Computed values

| Formula | System | Theory | Remark | (+1/0) charge transition level above the VBM of amorphous In2O3 [eV] |
|---|---|---|---|---|
| an In vacancy with added 2 H near the interface of amorphous HfO2 on amorphous In2O3 | 0.8 Å into the amorphous In2O3 from interface 1 | HSE06 | one site in one model; a metastable level; the glass itself may hold the carrier; involves a charge at which the stack's own anions bond to each other; this method missed its lab check | 1.50 |